DFT results

We ran PBEsol+SOC on Ga₃Nb (space group I4/mmm) and found that its electronic density of states near the Fermi level (within about 0.2 eV) is 0.159 states/eV per atom and its average vF is 3.369 10⁵ m/s.